Calculated properties

With DFT (PBEsol), we obtain for a (0001)-oriented surface of Ni2Be3Si (space group #164) (treated as non-magnetic) a surface energy of 2.12 J/m^2.
With r2SCAN+rVV10, we obtain for a (112)-oriented surface of NaIn5Te8 (space group #119) a surface energy of 0.35 J/m^2.
With r2SCAN meta-GGA, we obtain for a (001)-oriented surface of KAuS (space group #37) (remark: may be polar) a surface energy of 0.31 J/m^2.
With r2SCAN meta-GGA, we obtain for a (111)-oriented surface of CaZnTaN3 (space group #9) a surface energy of 1.57 J/m^2.
With r2SCAN meta-GGA, we obtain for the (100) surface of MgInGaSnN4 (space group Pc) a surface energy of 1.73 J/m^2.
With r2SCAN meta-GGA, we obtain for a (110)-oriented surface of Ba2MoO5 (space group #19) a surface energy of 0.47 J/m^2.
With r2SCAN meta-GGA, we obtain for a (132)-oriented surface of TiSnF6 (space group #9) a surface energy of 0.22 J/m^2.
Calculations on a (001)-oriented surface of HgZnGeS4 (space group #82) (differently terminated) with r2SCAN+rVV10 yield a surface energy of 0.62 J/m^2.
Calculations on a (101)-oriented surface of trifluoramine (space group #2) with r2SCAN+rVV10 yield a surface energy of 0.09 J/m^2.
Calculations on a (102)-oriented surface of BeAl2SiAs4 (space group #121) with r2SCAN meta-GGA yield a surface energy of 0.91 J/m^2.
With r2SCAN meta-GGA, we obtain for a (01-12)-oriented surface of 3R-AgScO2 a surface energy of 0.85 J/m^2.
With r2SCAN meta-GGA, we obtain for a (01-12)-oriented surface of Si4TeO11 (space group #167) a surface energy of 1.08 J/m^2.
With r2SCAN meta-GGA, we obtain for the (010) surface of MnTi2O6 (space group Pnnm) a surface energy of 1.13 J/m^2.
Calculations on a (11-22)-oriented surface of Rh3Sn2Bi (space group #191) with r2SCAN meta-GGA yield a surface energy of 1.32 J/m^2.
With r2SCAN+rVV10, we obtain for the (11-23) surface of C2H2B3N3 (space group R3m) a surface energy of 3.70 J/m^2.
With r2SCAN meta-GGA, we obtain for a (101)-oriented surface of Ca3AlSb3 (space group #62) a surface energy of 0.57 J/m^2.
Calculations on a (111)-oriented surface of lutetium hydride oxide (space group #216) with r2SCAN meta-GGA (remark: may be polar) yield a surface energy of 1.22 J/m^2.
With r2SCAN meta-GGA, we obtain for a (0001)-oriented surface of MgTiB4 (space group #191) a surface energy of 1.95 J/m^2.
Calculations on a (100)-oriented surface of rocksalt titanium(III) nitride (space group #225) with r2SCAN meta-GGA yield a surface energy of 1.52 J/m^2.
With r2SCAN+rVV10, we obtain for the (110) surface of Rb3Ge2Br7 (space group P21/c) a surface energy of 0.19 J/m^2.
With r2SCAN meta-GGA, we obtain for a (20-3)-oriented surface of Li2Sr4(O2)5 (space group #12) a surface energy of 0.31 J/m^2.
With r2SCAN meta-GGA, we obtain for a (11-20)-oriented surface of LaHTe (space group #187) a surface energy of 0.82 J/m^2.
With r2SCAN meta-GGA, we obtain for the (103) surface of Li2Ti3Pd2AuIn3 (space group I-4m2) (remark: may be polar) a surface energy of 1.48 J/m^2.
Calculations on a (001)-oriented surface of Sm5Bi6 (space group #129) with r2SCAN+rVV10 yield a surface energy of 0.46 J/m^2.
Calculations on a (102)-oriented surface of suredaite (PbSnS3) with r2SCAN+rVV10 yield a surface energy of 0.41 J/m^2.
With DFT (PBEsol), we obtain for the (01-12) surface of CrB2 (space group R-3m) (no spin) a surface energy of 3.38 J/m^2.
With r2SCAN+rVV10, we obtain for a (11-20)-oriented surface of ThTeS (space group #160) a surface energy of 0.87 J/m^2.
Calculations on the (10-17) surface of Te4I (space group R-3m) with r2SCAN+rVV10 (remark: perhaps lowered by a distortion) yield a surface energy of 0.19 J/m^2.
Calculations on a (110)-oriented surface of beryllium dichloride (space group #64) with r2SCAN+rVV10 yield a surface energy of 0.09 J/m^2.
With r2SCAN meta-GGA, we obtain for a (20-1)-oriented surface of V3CrCoB4 (space group #8) (treated as non-magnetic) a surface energy of 3.85 J/m^2.
Calculations on a (11-20)-oriented surface of AlSi2ON3 (space group #176) with r2SCAN meta-GGA yield a surface energy of 2.61 J/m^2.
With r2SCAN+rVV10, we obtain for a (02-21)-oriented surface of Dy9H11S8 (space group #166) (remark: may be polar) a surface energy of 1.23 J/m^2.